•C≡Si3 defect near the interface of SiO2 on polar-face 4H-SiC in model 4, 0.9 Å from the SiO2/4H-SiC(000-1) C-face interface (interface 2), on the 4H-SiC side by HISS (remark: one site in one model; the same calculation in HSE06 failed its lab check) => defect effective U parameter centered on charge state 0 2.28 eV
N_O in low-density a-InGaZnO4 (5.53 g/cm³), on a threefold-coordinated O site with Ga (1.81, 1.90 Å) and In (2.14 Å) neighbors in the pristine host by DFT-r2SCAN (remark: a learned potential made the glass; not checked against measurements, and a related check on crystals missed; a single hole may be bound too weakly; one site in one model) => defect correlation energy U_eff 1.09 eV
oxygen interstitial defect in amorphous In-Ga-Zn oxide of metal composition In:Ga:Zn = 3:2:1, peroxide when q = 0, with d(O–In) = 2.10, 2.12 Å for one O, d(O–Zn) = 2.18 Å and d(O–In) = 2.21 Å for the other by DFT-r2SCAN (remark: a learned potential made the glass; not checked against measurements, and a related check on crystals missed; a single hole may be bound too weakly; one site in one model; a lower form of another sort isn't counted) => defect correlation energy U_eff -0.54 eV
a-In-Zn-O (In:Zn = 1:1) containing an O_i defect, at a site where it rests at charge 0 as a peroxide ion, with O bonded to Zn at 1.97 Å, In at 2.33 Å, In at 2.40 Å, and O bonded to In at 2.17 Å, Zn at 2.35 Å, In at 2.38 Å by DD-PBE0 (remark: a learned potential made the glass; not checked against measurements, and a related check on crystals missed; a single hole may be bound too weakly; one site in one model) => defect correlation energy U_eff -0.73 eV
interstitial O in amorphous In-Zn oxide (In:Zn = 5:1), at a site where it rests at charge 0 as a peroxide ion, with O bonded to In at 2.24 Å, In at 2.26 Å, In at 2.48 Å, and O bonded to Zn at 1.99 Å, In at 2.16 Å, In at 2.47 Å by DD-PBE0 (remark: a learned potential made the glass; not checked against measurements, and a related check on crystals missed; a single hole may be bound too weakly; one site in one model; a lower form of another sort isn't counted) => defect correlation energy U_eff -1.13 eV
an interstitial O2 molecule in amorphous In-Zn oxide (In:Zn = 1:5), at a site beside a void where it rests at charge 0 as a triplet O2 molecule, with O bonded to no metal, and O bonded to Zn at 2.34 Å by HISS (remark: a learned potential made the glass; not checked against measurements, and a related check on crystals missed; one site in one model; includes a lasting rearrangement of the glass) => defect correlation energy U_eff 1.97 eV
oxygen interstitial defect in amorphous In-Ga-Zn oxide of metal composition In:Ga:Zn = 3:1:1, site that forms a peroxide in charge state 0, with one O bonded to In at 2.19 and 2.24 Å and the other to Zn at 2.05 Å and In at 2.21 and 2.22 Å by DD-PBE0 (remark: a learned potential made the glass; not checked against measurements, and a related check on crystals missed; a single hole may be bound too weakly; one site in one model) => defect correlation energy U_eff -0.54 eV
N on O's site in amorphous In-Ga-Zn oxide (In:Ga:Zn = 2:3:1), mean over sites by DFT-HSE06 (remark: a learned potential made the glass; not checked against measurements, and a related check on crystals missed; a single hole may be bound too weakly) => defect correlation energy U_eff -0.29 eV